Crystal, Space group, System, Functional, Result
farringtonite (trimagnesium phosphate), -, "(010) surface plane, terminated by a half-occupied layer of Mg over O", r2SCAN, change in distance of the outermost Mg atoms from the slab midplane on relaxation -0.55 angstrom
RbF·H₂O (101) surface, "Pnma, No. 62", terminated by RbO₂ over 2 H, r2SCAN, change in distance of the outermost Rb atoms from the slab midplane on relaxation -0.10 angstrom